DFT results

Q: What does a learned potential give for amorphous Mg50Si50 oxynitride with 12% N?
A: The mass density ρ<sub>m</sub> is 2.718 g/cm3, the number density (ρ<sub>N</sub>) is 81.527 atoms/nm³ and the average coordination number of the cations is 4.398.

Task: estimate the r2SCAN+rVV10 result for glassy Hf-Lu-O-N (cation ratio Hf:Lu = 87:13, N/(N+O) = 0.31) (remark: a learned potential made the glass).
Answer: material density 9.838 g/cm3, modulus of elasticity in tension 156.166 GPa, average coordination number of the cations 5.995, mean bond length ⟨d⟩ 2.140 Å and E<sub>form</sub> -3.081 eV atom⁻¹

Task: estimate the r2SCAN+rVV10 result for glassy Ge–S (26 at.% Ge and 74 at.% S) (remark: a learned potential made the glass).
Answer: material density 2.495 g/cm3, modulus of elasticity in tension 11.149 GPa, average coordination number Z 2.520, mean bond length ⟨d⟩ 2.205 Å and E<sub>form</sub> -0.212 eV atom⁻¹

Q: What does r2SCAN+rVV10 give for glassy Ta<sub>0.67</sub>Ba<sub>0.33</sub>O<sub>x</sub> (remark: a learned potential made the glass)?
A: The material density is 6.883 g/cm3, the modulus of elasticity in tension is 62.046 GPa, the average coordination number of the cations is 6.310, the mean bond length ⟨d⟩ is 2.306 Å and the E<sub>form</sub> is -3.183 eV atom⁻¹.

Q: What does r2SCAN+rVV10 give for glassy Si<sub>0.72</sub>B<sub>0.28</sub>O<sub>x</sub> (remark: a learned potential made the glass)?
A: The material density is 2.117 g/cm3, the modulus of elasticity in tension is 51.808 GPa, the average coordination number of the cations is 3.714, the mean bond length ⟨d⟩ is 1.562 Å and the E<sub>form</sub> is -2.855 eV atom⁻¹.

Q: What does a learned potential give for amorphous Si86Sc14 oxide?
A: The mass density ρ<sub>m</sub> is 2.325 g/cm3, the number density (ρ<sub>N</sub>) is 66.895 atoms/nm³ and the average coordination number of the cations is 4.159.

Task: estimate the r2SCAN+rVV10 result for glassy arsenic-tellurium-selenium (50 at.% As, 40 at.% Te and 10 at.% Se) (remark: a learned potential made the glass).
Answer: material density 5.24 g/cm3

Q: What does DFT (r2SCAN) give for a-Fe–Co–Ta–B (55 at.% Fe, 24 at.% Co, 5 at.% Ta and 16 at.% B) (remark: a learned potential made the glass)?
A: The material density is 8.46 g/cm3.

Task: estimate the DFT (r2SCAN) result for glassy Zr–Cu–N (44 at.% Zr, 31 at.% Cu and 25 at.% N) (remark: a learned potential made the glass).
Answer: material density 6.997 g/cm3, average coordination number Z 10.277, mean bond length ⟨d⟩ 2.754 Å and E<sub>form</sub> -0.798 eV atom⁻¹

Q: What does r2SCAN+rVV10 give for glassy Bi<sub>0.63</sub>Nb<sub>0.25</sub>Al<sub>0.12</sub>O<sub>x</sub> (remark: a learned potential made the glass)?
A: The material density is 7.01 g/cm3.

Task: estimate the r2SCAN+rVV10 result for glassy Hf-Zr-O-N (cation ratio Hf:Zr = 80:20, N/(N+O) = 0.5) (remark: a learned potential made the glass).
Answer: material density 9.24 g/cm3

Task: estimate the a learned potential result for glassy Si-Al-O-N (cation ratio Si:Al = 95:5, N/(N+O) = 0.37).
Answer: mass density ρ<sub>m</sub> 2.639 g/cm3, number density (ρ<sub>N</sub>) 79.263 atoms/nm³ and average coordination number of the cations 4.002

Task: estimate the DFT (r2SCAN) result for amorphous Fe74B20P6 (remark: a learned potential made the glass).
Answer: material density 7.16 g/cm3

Q: What does r2SCAN+rVV10 give for glassy Hf<sub>0.55</sub>Nb<sub>0.4</sub>Zr<sub>0.05</sub>O<sub>x</sub> (remark: a learned potential made the glass)?
A: The material density is 7.262 g/cm3, the modulus of elasticity in tension is 121.531 GPa, the average coordination number of the cations is 6.269, the mean bond length ⟨d⟩ is 2.068 Å and the E<sub>form</sub> is -3.349 eV atom⁻¹.

Q: What does r2SCAN+rVV10 give for glassy Si<sub>0.51</sub>Ta<sub>0.31</sub>Hf<sub>0.18</sub>O<sub>x</sub> (remark: a learned potential made the glass)?
A: The material density is 4.911 g/cm3, the modulus of elasticity in tension is 72.487 GPa, the average coordination number of the cations is 4.689, the mean bond length ⟨d⟩ is 1.817 Å and the E<sub>form</sub> is -3.077 eV atom⁻¹.

Task: estimate the r2SCAN+rVV10 result for glassy Zn<sub>0.51</sub>Al<sub>0.28</sub>In<sub>0.21</sub>O<sub>x</sub> (remark: a learned potential made the glass).
Answer: material density 5.213 g/cm3, modulus of elasticity in tension 105.204 GPa, average coordination number of the cations 4.546, mean bond length ⟨d⟩ 1.977 Å and E<sub>form</sub> -2.107 eV atom⁻¹